First-principles data

With r2SCAN shifted to the HSE06 gap + spin-orbit coupling, we obtain for Cs2PoBr4Cl2 [#139] a refractive index at 589 nm (across c) of 2.42 and a refractive index at 589 nm (along c) of 2.13.
Calculations on SrAlF5 (strontium pentafluoroaluminate) [#14] with r2SCAN shifted to the HSE06 gap yield a refractive index at 589 nm (along b) of 1.42, a refractive index at 589 nm (perpendicular to the bc plane) of 1.43 and a refractive index at 589 nm (along c) of 1.44.
With r2SCAN shifted to the HSE06 gap, we obtain for BaZrV2O8 [#12] a refractive index at 589 nm (along a) of 1.96, a refractive index at 589 nm (along b) of 1.97 and a refractive index at 589 nm (perpendicular to the ab plane) of 2.02.
With r2SCAN shifted to the HSE06 gap + spin-orbit coupling, we obtain for TlPt2S3 [#166] a refractive index at 589 nm (across c) of 4.51 and a refractive index at 589 nm (along c) of 3.99.
With r2SCAN shifted to the HSE06 gap, we obtain for K3RhO3 [P-1] a refractive index at 589 nm (at 39° from c) of 1.78, a refractive index at 589 nm (at 44° from a) of 1.94 and a refractive index at 589 nm (at 36° from b) of 2.00.
Calculations on Sr13Mn8O30 [#2] with r2SCAN+U shifted to the HSE06 gap yield a refractive index at 589 nm (at 21° from b) of 1.78, a refractive index at 589 nm (at 34° from a) of 2.04 and a refractive index at 589 nm (at 26° from c) of 2.15.
Calculations on β-iron tetraphosphide [#15] with r2SCAN shifted to the HSE06 gap yield a refractive index at 589 nm (along b) of 4.36, a refractive index at 589 nm (nearly perpendicular to the bc plane) of 4.40 and a refractive index at 589 nm (at 6° from c) of 4.88.
With r2SCAN+U+rVV10 shifted to the HSE06 gap, we obtain for Mn3FeO8 [#166] a refractive index at 589 nm (across c) of 2.87 and a refractive index at 589 nm (along c) of 2.27.
Calculations on Na5NiO2(CO3) [Pmm2] with r2SCAN+U shifted to the HSE06 gap yield a refractive index at 589 nm (along a) of 1.63, a refractive index at 589 nm (along b) of 1.72 and a refractive index at 589 nm (along c) of 1.77.
With r2SCAN shifted to the HSE06 gap, we obtain for Na2PtCl2F4 [#12] a refractive index at 589 nm (along b) of 1.58, a refractive index at 589 nm (at 29° from a) of 1.59 and a refractive index at 589 nm (at 50° from c) of 1.89.
With r2SCAN shifted to the HSE06 gap, we obtain for CuInZrS3 [#63] a refractive index at 589 nm (along a) of 3.78, a refractive index at 589 nm (along b) of 3.28 and a refractive index at 589 nm (along c) of 3.93.
Calculations on AgGeF5 [#15] with r2SCAN shifted to the HSE06 gap yield a refractive index at 589 nm (nearly perpendicular to the bc plane) of 1.47, a refractive index at 589 nm (along b) of 1.48 and a refractive index at 589 nm (at 9° from c) of 1.48.
Calculations on Bi4GeTe7 [P-3m1] with r2SCAN+rVV10 shifted to the HSE06 gap yield a refractive index at 589 nm (across c) of 7.03 and a refractive index at 589 nm (along c) of 7.86.
With r2SCAN shifted to the HSE06 gap, we obtain for SrTiOsO6 [#5] a refractive index at 589 nm (perpendicular to the bc plane) of 2.09, a refractive index at 589 nm (along b) of 2.25 and a refractive index at 589 nm (along c) of 2.39.
With r2SCAN+rVV10 shifted to the HSE06 gap, we obtain for KNaNpCl6 [#163] a refractive index at 589 nm (across c) of 1.68 and a refractive index at 589 nm (along c) of 1.67.
Calculations on X1-lutetium orthosilicate with r2SCAN shifted to the HSE06 gap yield a refractive index at 589 nm (at 36° from a) of 1.85, a refractive index at 589 nm (along b) of 1.87 and a refractive index at 589 nm (at 47° from c) of 1.87. In the lab, Lu2SiO5 (C2/c) shows a refractive index of 1.82.
With r2SCAN+rVV10 shifted to the HSE06 gap, we obtain for C13H9FN2O4 [#4] a refractive index at 589 nm (along b) of 1.72, a refractive index at 589 nm (at 39° from a) of 1.73 and a refractive index at 589 nm (at 28° from c) of 1.86.
With r2SCAN shifted to the HSE06 gap + spin-orbit coupling, we obtain for Ca3BiN [#194] a refractive index at 589 nm (across c) of 3.61 and a refractive index at 589 nm (along c) of 3.35.
Calculations on Ca2Mg(BO3)2 [#12] with r2SCAN shifted to the HSE06 gap yield a refractive index at 589 nm (at 9° from c) of 1.68, a refractive index at 589 nm (along b) of 1.74 and a refractive index at 589 nm (nearly perpendicular to the bc plane) of 1.76.
Calculations on KNbBr6 [#15] with r2SCAN+rVV10 shifted to the HSE06 gap yield a refractive index at 589 nm (at 13° from c) of 2.52, a refractive index at 589 nm (along b) of 2.57 and a refractive index at 589 nm (at 17° from a) of 2.74.
With r2SCAN+rVV10 shifted to the HSE06 gap, we obtain for CoAu2(CN)8·8H2O [#2] a refractive index at 589 nm (at 12° from a) of 1.50, a refractive index at 589 nm (at 11° from b) of 1.66 and a refractive index at 589 nm (at 27° from c) of 1.72.
Calculations on CsSrCdBr5 [C2/c] with r2SCAN+rVV10 shifted to the HSE06 gap yield a refractive index at 589 nm (at 10° from a) of 1.73, a refractive index at 589 nm (along b) of 1.75 and a refractive index at 589 nm (nearly perpendicular to the ab plane) of 1.76.
With r2SCAN+rVV10 shifted to the HSE06 gap, we obtain for Cs2CuNbS4 [#70] a refractive index at 589 nm (along a) of 2.43, a refractive index at 589 nm (along b) of 2.20 and a refractive index at 589 nm (along c) of 2.17.
With r2SCAN shifted to the HSE06 gap, we obtain for Ba3CrPu2O9 [P-3m1] a refractive index at 589 nm (across c) of 2.53 and a refractive index at 589 nm (along c) of 2.24.